Calculated properties

PBEsol run on ordered InP0.5As0.5 (space group R3m) finished: cell volume per atom = 27 Å3/atom
GFN1-xTB (tight binding) run on Cu3AgBr4 (space group P-43m), biaxially strained by +2% in the (001) plane finished: computed VBM–CBM gap = 2.1 eV
PET-OMat-S (machine-learned potential) run on Ba2CuWSe6 (space group I4/m) finished: polycrystalline shear modulus in the Voigt-Reuss-Hill approximation = 11.90 GPa, Young's modulus E in the Hill approximation = 32.82 GPa, elastic modulus C11 = 103.7 GPa, elastic modulus C12 = 37.13 GPa, elastic modulus C13 = 28.47 GPa, elastic modulus C33 = 47.23 GPa
PBEsol run on NbNi9Al2 (space group P4/mmm) finished: cell volume per atom = 11 Å3/atom